Computed values

compound  space group  system  method  remark  result  experiment
orthorhombic Sn<sub>3</sub>GeO<sub>8</sub>  Pmm2  -  GGA-PBEsol  -  volumetric mass density 6.682 g cm⁻³; ⟨d<sub>NN</sub>⟩ 1.982 Å; cell length a 6.633 Å; b-axis lattice constant 6.648 Å; c-axis length 6.275 Å  -
cubic MnTi<sub>2</sub>O<sub>4</sub>  -  +1% [110] uniaxial strain  GGA-PBEsol  -  volumetric mass density 4.693 g cm⁻³; ⟨d<sub>NN</sub>⟩ 1.994 Å; distance from manganese to the closest atom in its first coordination shell 1.976 Å; d<sub>max</sub> from Mn to its first coordination shell 1.977 Å; average strain perpendicular to the loading direction -0.377 %  unstrained MnTi2O4 (spinel, Fd-3m): density = 4.37 g/cm³ (pycnometry)
trigonal MgCo<sub>7</sub>O<sub>8</sub>  P3m1  -  GGA-PBE  not the ground state  volumetric mass density 4.958 g cm⁻³; ⟨d<sub>NN</sub>⟩ 1.967 Å; cell length a 3.235 Å; c-axis length 20.87 Å; average distance from the Co site to its 4 nearest neighbors 1.974 Å  -
Al8Te2Se3S3  P3m1  -  PBE+D3(BJ)  -  volumetric mass density 3.383 g cm⁻³; ⟨d<sub>NN</sub>⟩ 2.457 Å; cell length a 3.749 Å; c-axis length 32.43 Å; average distance from the Al site to its 4 nearest neighbors 2.487 Å  -